Calculated properties

We ran DFT-LDA on W4SeTe7 in Pm and found that its cell volume per atom is 23.9 Å³/atom.
When Na2Ca2AsSb in P4mm is calculated with DFT (PBE), the cell volume per atom is 32.9 Å³/atom.